r2SCAN with semicore states predicts that the 24 Zn atoms in low-density amorphous structure of InGaZnO4 at 5.53 grams per cubic centimetre (defect-free, melt-quenched sample 2) (remark: such values missed their lab check; a learned potential made the glass) has a mean absolute ⁶⁷Zn NQCC (C_Q) over all Zn nuclei of 25.8 MHz, a mean abs(C_Q) of ⁶⁷Zn (15 sites, Zn–O CN = 4) of 24.0 MHz and a mean abs(C_Q) of ⁶⁷Zn (7 sites, Zn–O CN = 5) of 22.5 MHz.

transition-state theory on HSE06-D3(BJ)//r2SCAN+rVV10 gives the etch step (*O)2SiF(OH) + HCl(g) → (*O)2SiClF + H2O(g) (HCl replacing OH) on α-quartz SiO2(0001) with a silanol number of 9.7 OH/nm² (all geminal) (1.44 nm² surface cell) (remark: r2SCAN+rVV10 missed its lab check on barriers) a base-10 logarithm of the reaction rate in s⁻¹ per unoccupied site, starting from the gaseous reactant at 1 Torr and 25 °C of -14.4, a base-10 logarithm of the reaction rate in s⁻¹ per unoccupied site, starting from the gaseous reactant at 1 Torr and 250 °C of -7.5, a base-10 logarithm of the reaction rate in s⁻¹ per unoccupied site, starting from the gaseous reactant at 1 Torr and 600 °C of -3.7, a base-10 logarithm of the first-order rate constant in s⁻¹ for reaction of the adsorbed reactant at 25 °C of -9.2, a base-10 logarithm of the first-order rate constant in s⁻¹ for reaction of the adsorbed reactant at 250 °C of -0.3 and a base-10 logarithm of the first-order rate constant in s⁻¹ for reaction of the adsorbed reactant at 600 °C of 4.4.